Q: What does BEEF-vdW on rev-vdW-DF2 geometries give for an ordered monolayer of the phosphonic acid C6H6F9O3P (R-PO(OH)2 → RPO3H* + ½ H2, R = 1H,1H,2H,2H-perfluorohexyl) on clean Cu(100) single-crystal surface (remark: not checked against measurements; a small difference, which magnifies errors)?
A: The reaction energy per added molecule (on going from 2.25 to 2.63 per nm², negative if favourable) is -1.9 eV and the reaction energy per added molecule (on going from 2.63 to 3.16 per nm², negative if favourable) is -1.7 eV.